When a surface Ru atom (bonded to H and 9 Ru, and to Si of the adsorbate; 0.1 Å above the adsorbate-free surface's top heavy atom; one of 4 alike) beside reacted Si2H6 (split into H2Si2 (on Ru) and 4 × H (on Ru)) on pristine Ru(0001) (coverage 0.99 per nm²) is calculated with r2SCAN+rVV10 (remark: other products may be lower), the Ru-H bond distance is 1.80 Å, the lower end of the Ru–Ru bond-length range is 2.62 Å, the longest Ru-Ru bond distance is 2.83 Å and the d(Ru–Si_ads) is 2.36 Å.
When a surface Ru atom (bonded to H, 6 Al and 4 Ru, and to Si of the adsorbate; 0.1 Å above the adsorbate-free surface's top heavy atom; one of 2 alike) beside reacted SiH2Cl2 (split into ClSi (on Ru), 2 × H (on Ru) and Cl (on Al and Ru)) on clean (110)-oriented RuAl surface (coverage 1.00 per nm²) is calculated with r2SCAN+rVV10 (remark: other products may be lower), the Ru-H bond distance is 1.76 Å, the minimum bond distance r_min(Ru–Al) is 2.57 Å, the longest Ru-Al bond distance is 2.67 Å, the lower end of the Ru–Ru bond-length range is 2.96 Å, the longest Ru-Ru bond distance is 3.06 Å and the d(Ru–Si_ads) is 2.25 Å.